crystal & case & theory & remark & result \\
\hline
N + Sr system (two neutral atoms in free space) & lowest electronic state found, head-on collision, vs. center-of-mass energy & scalar-relativistic PBE0 & not checked against measurements & distance of closest approach r0 at E = 1 eV 1.557 Å; distance of closest approach r0 at E = 3 eV 1.452 Å; distance of closest approach r0 at E = 10 eV 1.263 Å; distance of closest approach r0 at E = 30 eV 1.061 Å; distance of closest approach r0 at E = 100 eV 0.836 Å; distance of closest approach r0 at E = 300 eV 0.624 Å \\
C + O system (two neutral atoms in free space) & lowest electronic state found, head-on collision, vs. center-of-mass energy & scalar-relativistic LDA & not checked against measurements & distance of closest approach r0 at E = 1000 eV 0.2159 Å; distance of closest approach r0 at E = 3000 eV 0.1173 Å \\
He + Rb system (two neutral atoms in free space) & lowest electronic state found, head-on collision, vs. center-of-mass energy & scalar-relativistic LDA & not checked against measurements & distance of closest approach r0 at E = 1 eV 1.904 Å; distance of closest approach r0 at E = 3 eV 1.608 Å; distance of closest approach r0 at E = 10 eV 1.269 Å; distance of closest approach r0 at E = 30 eV 0.943 Å; distance of closest approach r0 at E = 100 eV 0.639 Å; distance of closest approach r0 at E = 300 eV 0.4282 Å \\
W + Bi system (two neutral atoms in free space) & lowest electronic state found, head-on collision, vs. center-of-mass energy & scalar-relativistic MP2 & not checked against measurements; lacks spin-orbit coupling, which matters here; less sure, as one determinant describes the pair poorly & distance of closest approach r0 at E = 30 eV 1.588 Å \\